Task: estimate the r²SCAN+rVV10 result for the reaction N-Hf(C5H5)(NMe2)2* + NH3 + NH3 → N-Hf(C5H5)(NH2)(NMe2)* + HNMe2 + NH3 (co-reactant's ligand exchange; following N-H* + HfCp(NMe2)3 → N-Hf(C5H5)(NMe2)2* + HNMe2; the grafted Hf is bonded to one NH of the surface) on β-Si3N4(0001) with 6.0 NH2 and 6.0 NH per nm² (1.50 nm² cell).
Answer: interatomic distance of the newly created Hf-N bond in the reaction product 2.04 Å

Q: What does optB88-vdW//r²SCAN+rVV10 give for an inhibitor layer of 1-octanethiol (bound by OctSH → C8H17S* + ½ H2) on clean TiN(100) surface (lateral cell area: 1.78 nm²) (remark: r2SCAN+rVV10 missed its lab check on layers' densities and losses; the layer may not be full)?
A: The reaction energy per added molecule from 5 to 5.6 per nm² is -1.95 eV.

Q: What does r2SCAN give for N_C at the Si-core 30° Shockley partial in the basal plane of SiC (silicon carbide) [P6$_{3}$mc, No. 186] (4H polytype, Burgers vector 1/3⟨1-100⟩, line along ⟨11-20⟩, glide plane (0001), core structure: glide set, with its core atoms paired along the line, one defect per 12.3 Å of line)?
A: The distance between nitrogen and its closest atom in the bulk, charge +1 is 1.91 Å and the Löwdin atomic charge on N in the bulk (q = +1) is -0.87 e.

Task: estimate the HSE06 result for a Si dangling bond (backed by three Si, a centre of the Pb family) near the interface of SiO$_{2}$/Si(110) (0.8 angstroms inside the silicon from interface 2) (remark: one site in one model).
Answer: total spin moment in charge state 0 1 μB, shortest bond length of the Si atom, to Si, charge state 0 2.329 Å, partial charge of the silicon atom from intrinsic atomic orbitals, charge state 0 -0.09 e and Hirshfeld spin population of the most spin-polarized atom, Si, charge state 0 0.56 μB

Task: estimate the B2GP-PLYP-D3(BJ)//ωB97X-D3(BJ) result for the gas-phase dissociative electron attachment e⁻ + SH(OMe) → S(OMe) + H⁻ (remark: not checked against measurements).
Answer: thermochemical onset at 0 K 2.63 eV

Q: What does RPBE//r²SCAN+rVV10 give for the reaction Al* + 3 F* + 2 HI(g) → Al vacancy + AlFI2(g) + 2 HF(g) at a top Al atom (originally bonded to 2 O and 2 F) on amorphous Al2O3 with 7.2 F per nm² (1.11 nm² cell) (remark: r2SCAN+rVV10 missed its lab check on which materials etch; one patch of a glass that a learned potential made; the surface is metastable, as it has a lower form)?
A: The overall energy of reaction per atom etched is 2.31 eV.

Task: estimate the HSE06 ΔSCF result for an N atom (bonded to 4 Ga at 1.94 to 1.96 Å; 5.0 Å from the defect's centre; 1.0 Å into the GaN from the interface at the N face (000-1) of GaN) at interstitial H (charge -1; 0.3 Å into the Al0.25Ga0.75N from the interface at the N face (000-1) of GaN) in a stack of fully strained Al$_{0.25}$Ga$_{0.75}$N epilayer on GaN(0001) (remark: atoms' shifts narrowly missed their lab check; one small model of the interface; the alloy is an ordered stand-in).
Answer: ΔE$_{B}$(N 1s) with respect to the mean E$_{B}$ inside the GaN without the defect -0.34 eV

Task: estimate the PBE0-D3(BJ) result for the gas-phase reaction SiCl3(OH) → SiCl2(OH) + Cl.
Answer: bond dissociation enthalpy at 298 K 456.0 kJ/mol and ΔS$_{rxn}$ at 298 K and 1 bar 147 J/(mol K)

Q: What does r²SCAN+rVV10 give for hexafluoroacetylacetone (enol) adsorbed on bare θ-TaN(0001), ending in Ta (coverage 1.12 per nm², intact) (remark: the surface is metastable, as it has a lower form; at best metastable, as a reacted form is lower in r2SCAN+rVV10)?
A: The adsorbate net charge from Bader analysis is -2.11 e and the Φ(with adsorbate) − Φ(without adsorbate) is -0.27 eV.

Q: What does optB88-vdW//rev-vdW-DF2 give for RuO$_{3}$ adsorbed on Al-terminated RuAl(100) precovered with 16.7 O per nm² (simulation cell of 1.07 nm² in the surface plane) (remark: the same calculation in rev-vdW-DF2 missed its lab check on clean surfaces; the surface itself rearranges; the layer rearranges into a lower form than its reference; an adsorbed state may be short-lived; the layer has a lower arrangement that the search missed)?
A: The binding energy to the surface (negative if bound) is -2.98 eV and the change in E$_{ads}$ with respect to the pristine surface (positive = less strongly bound) is 3.81 eV.

Q: What does HSE06 on r²SCAN geometries give for a Zn atom (bonded to 5 O; 2.68 Å from the defect) at interstitial H (charge -1; as a hydroxyl; nearest metals Zn at 2.5 Å, Zn at 2.6 Å, Zn at 2.7 Å, In at 2.8 Å and Zn at 3.0 Å) in amorphous In-Zn-O with In:Zn = 1:1 (remark: such values missed their lab check; a learned potential made the glass; it may ionize in a larger cell; metals trap two of the electrons, and in HSE06 such forms are almost never as stable as charge +1; includes a lasting rearrangement of the glass)?
A: The C_Q(⁶⁷Zn) is 24.0 MHz.

Q: What does r²SCAN ΔSCF give for an O atom (neighbours Ga at 1.82 Å (which has 4 O), Ga at 1.88 Å (5 O), Ga at 1.97 Å (6 O)) in amorphous Ga2O3 (defect-free, quenched sample 2) (remark: not checked against measurements; a learned potential made the glass)?
A: The core-electron binding energy shift ΔCEBE of O 1s from the O mean in the defect-free film is 0.18 eV.

Q: What does transition-state theory on r²SCAN+rVV10 give for the reaction HfCp(OMe)3 → Hf(C5H5)(OMe)2* + OMe* (HfCp(OMe)3 = (cyclopentadienyl)trimethoxohafnium) on clean ruthenium (0001) surface (1.01 nm² surface unit cell, gas-phase pressure of 10 Pa) (remark: this method missed its lab check on sticking probabilities; the product can fall back, so it assumes a further step that takes 1 s; with estimated vibrations)?
A: The log10(r$_{net}$ / s⁻¹) per site at 150 °C, competing reactions neglected is -0.9, the log10(r$_{net}$ / s⁻¹) per site at 250 °C, competing reactions neglected is -0.8, the log10(r$_{net}$ / s⁻¹) per site at 350 °C, competing reactions neglected is -0.8 and the log10(r$_{net}$ / s⁻¹) per site at 450 °C, competing reactions neglected is -0.7.

Task: estimate the LDA result for Zr-substituted perovskite SrTiO$_{3}$ (3 Zr on Ti sites per 8 formula units) (one stress-free quasi-random supercell, space group: P1, pseudocubic axes: a ≤ b ≤ c, single domain, temperature: 0 K, strain: fixed) (remark: the same calculation in r2SCAN+rVV10 missed its lab check; the cell is polar, so this may be a frozen ferroelectric's response; omits the quantum motion that keeps real SrTiO3 non-polar).
Answer: lowest principal static k-value 61.8, intermediate principal static dielectric constant 88.6 and static dielectric constant ε$_{s}$ (largest principal component) 96.4

Q: What does rev-vdW-DF2 on r²SCAN+rVV10 geometries give for one HCl molecule in a-C:H with a hydrogen content of 36 at.% (simulation cell C$_{96}$H$_{54}$) (bottleneck of one supercell, 25-atom C ring, centered 1.47 Å from the nearest atom of the pristine host, shortest guest–host distance 1.94 Å for H···H) (remark: not checked against measurements; the glass is a bond-switching model; for the intact gas, which may also react with the glass)?
A: The permeation energy barrier ΔE$_{perm}$ (top of the easiest pathway through the glass, with the free gas as zero) is 2.22 eV and the diffusion barrier (highest point on the lowest-barrier path through the glass, relative to the lowest-energy site) is 1.97 eV.

Q: What does rev-vdW-DF2 give for Al(C$_{2}$H$_{5}$)$_{2}$F adsorbate on Al$_{3}$Ta(110), Al-terminated?
A: The change in zero-point vibrational energy (ZPVE) upon adsorption is 0 eV, the q$_{ads}$ (Bader) is -0.94 e, the ΔΦ (after minus before adsorption) at one adsorbate per 1.4 nm² is -0.17 eV and the highest harmonic wavenumber of the adsorbate is 2995 cm⁻¹.

Task: estimate the B2GP-PLYP-D3(BJ)//ωB97X-D3(BJ) result for the electron-impact fragmentation of SiF$_{2}$(NCO) gas into the cation SiF(NCO)⁺ and the atomic anion F⁻ (remark: not checked against measurements).
Answer: thermochemical onset at 0 K 11.01 eV

Q: What does r²SCAN+rVV10//rev-vdW-DF2 give for the reaction HCl* + O* → OH* + Cl* on Mo/N-terminated β-Mo2N(001) (remark: not checked against measurements)?
A: The reaction energy at infinite separation of the adsorbed species is -1.80 eV.

Task: estimate the rev-vdW-DF2 result for splitting of chemisorbed SiHBr$_{2}$ into adsorbed SiBr$_{2}$ and a hydrogen adatom on Si-terminated C54-type TiSi$_{2}$(111) (remark: this method missed its lab check).
Answer: barrier height from the adsorbed reactant to the transition state 0.25 eV

Task: estimate the r²SCAN + T-matrix and Boltzmann transport result for Al-site Re (Re$_\text{Al}$) in wurtzite aluminum nitride [P6$_{3}$mc, No. 186] (charge state 0, defect concentration 1×10²⁰ cm⁻³, orientational average) (remark: this method missed its lab check).
Answer: lattice thermal conductivity κ$_{L}$ at 200 K 125 W/m·K, lattice thermal conductivity κ$_{L}$ at 400 K 83.9 W/m·K and lattice thermal conductivity κ$_{L}$ at 600 K 63.5 W/m·K

Q: What does r²SCAN+rVV10 give for the reaction H(g) → H(surface) on monolayer H-terminated Si(110) (one H per top Si atom) after uptake of a further 4.8 H atoms per nm² (lateral cell area of 1.25 nm²) (remark: this method missed its lab check on metals; a rebuilt layer, which a real surface needn't reach)?
A: The integral reaction energy at this coverage, averaged from zero coverage is -2.27 eV.

Task: estimate the r²SCAN+rVV10 result for the reaction P=O + H2O → P(OH)-OH of one molecule with one P=O bond in phosphosilicate glass (PSG) with P:Si = 1:8 (Si$_{32}$P$_{4}$O$_{74}$ model) (at one 1.46 Å bond picked as typical, with the attacked P bonded to 4 O, and the double bond's O to 1 P, with the molecule beside it, before it reacts) (remark: the glass is a bond-switching model).
Answer: distance from the attacked P to the double bond's O 1.46 Å, distance between the attacked P and the O of the molecule 3.84 Å, separation between the incoming molecule's O and the transferred H 0.97 Å and distance from the double bond's O to the transferred H 2.07 Å

Q: What does one-shot HSE06 on r²SCAN+rVV10 orbitals and geometries give for a free-standing rock-salt (Fm-3m) MgO(100) slab with 4 cation layers (clean slab) (remark: not checked against measurements; the k-mesh can miss a band edge)?
A: The average ionization potential of the two surfaces is 6.26 eV, the mean electron affinity of the two faces is 1.24 eV and the calculated bandgap (counting any surface states) is 5.0 eV.

Task: estimate the transition-state theory on optB88-vdW//r²SCAN+rVV10 result for the reaction HfCp2Me2 → Hf(C5H5)2Me* + Me* (HfCp2Me2 = bis(cyclopentadienyl)dimethylhafnium) on non-crystalline TiO$_{2}$ with 4.1 surface OH groups per square nanometer (1.46 nm² surface unit cell, gas-phase pressure of 10 Pa) (remark: r2SCAN+rVV10 missed its lab check on sticking probabilities; a lower path may exist; one patch of a glass that a learned potential made; with estimated vibrations).
Answer: log10 of the rate constant from the adsorbed state in s⁻¹ at 250 °C 4.5